When the gas-phase dissociative electron attachment e⁻ + V(NH2)2 → V(NH2) + NH2⁻ is calculated with B2GP-PLYP-D3(BJ)//ωB97X-D3(BJ) (remark: not checked against measurements), the minimum energy thermochemically required for the reaction at 0 K is 3.12 eV.
We ran PBE0-D3(BJ)//ωB97X-D3(BJ) on the gas-phase dissociative ionization e⁻ + Ge(allyl)Cl3 → Ge(allyl)Cl2 + Cl⁺ + 2 e⁻ (remark: not checked against measurements) and found that its minimum energy thermochemically required for the reaction at 0 K is 16.86 eV.
When the gas-phase dissociative electron attachment e⁻ + PtHMe3 → PtMe3⁻ + H is calculated with ωB97M-V//ωB97X-D3(BJ) (remark: not checked against measurements), the minimum energy thermochemically required for the reaction at 0 K is 0.32 eV.
When the gas-phase dissociative ionization e⁻ + ZrEt4 → ZrEt3⁺ (rearranged) + C2H5 + 2 e⁻ is calculated with B2GP-PLYP-D3(BJ)//ωB97X-D3(BJ) (remark: not checked against measurements), the minimum energy thermochemically required for the reaction at 0 K is 7.87 eV.
When the gas-phase dissociative ionization e⁻ + GeMe2(vinyl) → GeMe2⁺ + C2H3 + 2 e⁻ is calculated with PBE0-D3(BJ)//ωB97X-D3(BJ) (remark: not checked against measurements), the minimum energy thermochemically required for the reaction at 0 K is 10.25 eV.
We ran ωB97M-V//ωB97X-D3(BJ) on the gas-phase dissociative ionization e⁻ + Ta(NH2)3 → Ta(NH2)2 + NH2⁺ + 2 e⁻ (remark: not checked against measurements) and found that its minimum energy thermochemically required for the reaction at 0 K is 15.37 eV.
When the gas-phase dissociative ionization e⁻ + CH2=NH → CH2⁺ + NH + 2 e⁻ (parent molecule: methanimine) is calculated with PBE0-D3(BJ)//ωB97X-D3(BJ), the minimum energy thermochemically required for the reaction at 0 K is 17.01 eV.
We ran CCSD(T)//ωB97X-D3(BJ) on the gas-phase dissociative ionization e⁻ + TaCl3(OH) → TaCl3⁺ + OH + 2 e⁻ (remark: not checked against measurements) and found that its minimum energy thermochemically required for the reaction at 0 K is 12.42 eV.
When the process BCl2(OH)(g) + e⁻ → BCl(OH)(g) + Cl⁺(g) + 2e⁻ is calculated with CCSD(T)//ωB97X-D3(BJ) (remark: not checked against measurements), the minimum energy thermochemically required for the reaction at 0 K is 18.01 eV.
When the gas-phase dissociative ionization e⁻ + SiCl2Br2 → SiClBr2⁺ + Cl + 2 e⁻ is calculated with r2SCAN-D4//ωB97X-D3(BJ) (remark: not checked against measurements), the minimum energy thermochemically required for the reaction at 0 K is 12.20 eV.
When the gas-phase dissociative electron attachment e⁻ + SnH3(iPr) → SnH3 + iPr⁻ is calculated with B2GP-PLYP-D3(BJ)//ωB97X-D3(BJ) (remark: not checked against measurements), the minimum energy thermochemically required for the reaction at 0 K is 2.93 eV.
We ran ωB97M-V//ωB97X-D3(BJ) on electron-impact ion-pair formation from gas-phase LaCl3(NH3) producing LaCl3⁻ and NH3⁺ (remark: not checked against measurements) and found that its minimum energy thermochemically required for the reaction at 0 K is 10.00 eV.
We ran PBE0-D3(BJ)//ωB97X-D3(BJ) on the gas-phase ion-pair formation e⁻ + TiCp(OMe) → Ti(OMe)⁺ + Cp⁻ + e⁻ (remark: not checked against measurements) and found that its minimum energy thermochemically required for the reaction at 0 K is 8.87 eV.
When Cl⁻ production by DEA to gas-phase HOCl with OH as the neutral fragment is calculated with PBE0-D3(BJ)//ωB97X-D3(BJ) (remark: not checked against measurements), the minimum energy thermochemically required for the reaction at 0 K is -1.21 eV.
We ran r2SCAN-D4//ωB97X-D3(BJ) on loss of neutral SH on electron ionization of gas-phase Sb(SH) to leave Sb⁺ and 2 free electrons (remark: not checked against measurements; an atom's spin-orbit lowering may be too small) and found that its minimum energy thermochemically required for the reaction at 0 K is 11.30 eV.
When the gas-phase dissociative ionization e⁻ + Co(MeCp)H → Co(MeCp) + H⁺ + 2 e⁻ is calculated with B2GP-PLYP-D3(BJ)//ωB97X-D3(BJ) (remark: not checked against measurements), the minimum energy thermochemically required for the reaction at 0 K is 16.24 eV.
We ran r2SCAN-D4//ωB97X-D3(BJ) on I⁻ production by DEA to gas-phase SnCl2I with SnCl2 as the neutral fragment (remark: not checked against measurements) and found that its minimum energy thermochemically required for the reaction at 0 K is -2.06 eV.
When the gas-phase dissociative ionization e⁻ + GaH2(SMe) → GaH2 + SMe⁺ + 2 e⁻ is calculated with PBE0-D3(BJ)//ωB97X-D3(BJ) (remark: not checked against measurements), the minimum energy thermochemically required for the reaction at 0 K is 12.60 eV.
We ran r2SCAN-D4//ωB97X-D3(BJ) on the gas-phase dissociative ionization e⁻ + InH2(OH) → InH2⁺ + OH + 2 e⁻ (remark: not checked against measurements) and found that its minimum energy thermochemically required for the reaction at 0 K is 10.61 eV.
We ran CCSD(T)//ωB97X-D3(BJ) on the gas-phase dissociative ionization e⁻ + Zn(MeCp) → Zn⁺ + MeCp + 2 e⁻ (remark: not checked against measurements) and found that its minimum energy thermochemically required for the reaction at 0 K is 10.24 eV.
When electron-impact ion-pair formation from gas-phase Mo(CO)(PH3) producing Mo(CO)⁻ and PH3⁺ is calculated with PBE0-D3(BJ)//ωB97X-D3(BJ) (remark: not checked against measurements; a ground state's spin is unsure; the neutral has a lower form), the minimum energy thermochemically required for the reaction at 0 K is 10.13 eV.
We ran B2GP-PLYP-D3(BJ)//ωB97X-D3(BJ) on the gas-phase dissociative ionization e⁻ + AlMe(NiPr2) → Al(NiPr2) + CH3⁺ + 2 e⁻ (remark: not checked against measurements) and found that its minimum energy thermochemically required for the reaction at 0 K is 11.38 eV.
We ran PBE0-D3(BJ)//ωB97X-D3(BJ) on the gas-phase dissociative electron attachment e⁻ + InH2(SMe) → InH(SMe) + H⁻ (remark: not checked against measurements) and found that its minimum energy thermochemically required for the reaction at 0 K is 2.26 eV.
When the gas-phase dissociative electron attachment e⁻ + GeH2(tBu) → GeH(tBu)⁻ + H is calculated with CCSD(T)//ωB97X-D3(BJ) (remark: not checked against measurements), the minimum energy thermochemically required for the reaction at 0 K is 1.44 eV.
We ran CCSD(T)//ωB97X-D3(BJ) on the gas-phase DEA channel MgCl(NH2) + e⁻ → MgCl + NH2⁻ (remark: not checked against measurements) and found that its minimum energy thermochemically required for the reaction at 0 K is 2.87 eV.
When the gas-phase dissociative electron attachment e⁻ + WHF3 → WF3⁻ + H is calculated with PBE0-D3(BJ)//ωB97X-D3(BJ) (remark: not checked against measurements), the minimum energy thermochemically required for the reaction at 0 K is 1.66 eV.
We ran r2SCAN-D4//ωB97X-D3(BJ) on the process NSi2H6(g) + e⁻ → SiH3NSiH2(g) + H⁺(g) + 2e⁻ (parent molecule: disilylaminyl radical) (remark: not checked against measurements) and found that its minimum energy thermochemically required for the reaction at 0 K is 15.47 eV.
We ran r2SCAN-D4//ωB97X-D3(BJ) on I⁻ formation from gaseous SiFCl2I by electron-induced ion-pair dissociation, leaving SiFCl2⁺ (remark: not checked against measurements) and found that its minimum energy thermochemically required for the reaction at 0 K is 8.36 eV.
We ran ωB97M-V//ωB97X-D3(BJ) on the gas-phase dissociative ionization e⁻ + GeMe3(StBu) → GeMe2(StBu) + CH3⁺ + 2 e⁻ (remark: not checked against measurements) and found that its minimum energy thermochemically required for the reaction at 0 K is 13.04 eV.
We ran CCSD(T)//ωB97X-D3(BJ) on H-atom loss on electron ionization of gaseous BH3(PH3) (products: BH2(PH3)⁺ + H + 2 e⁻) (remark: not checked against measurements) and found that its minimum energy thermochemically required for the reaction at 0 K is 10.54 eV.
When the gas-phase ion-pair formation e⁻ + Ga(O)Me → GaMe⁺ + O⁻ + e⁻ is calculated with ωB97M-V//ωB97X-D3(BJ) (remark: not checked against measurements; unsure, as CCSD(T) disagrees), the minimum energy thermochemically required for the reaction at 0 K is 10.57 eV.
We ran ωB97M-V//ωB97X-D3(BJ) on the gas-phase dissociative electron attachment e⁻ + C2HCl3 → CCl2CH⁻ (as loosely held pieces) + Cl (parent molecule: trichloroethylene) (remark: not checked against measurements) and found that its minimum energy thermochemically required for the reaction at 0 K is 1.06 eV.